Computed values

crystal & space group & functional & result \\
\hline
La5PS4 & I4/mmm & r²SCAN+rVV10 & ΔHf -2.36 eV/atom \\
V6CoIr5 & C2/m & r2SCAN & electron occupation of the 3d subshell per vanadium atom 3.9; centroid of the occupied V 3d PDOS (EF = 0) -2.42 eV; electron occupation of the 3d subshell per cobalt atom 7.8; centroid of the occupied Co 3d PDOS (EF = 0) -2.33 eV; electron occupation of the 5d subshell per iridium atom 7.9; centroid of the occupied Ir 5d PDOS (EF = 0) -3.88 eV \\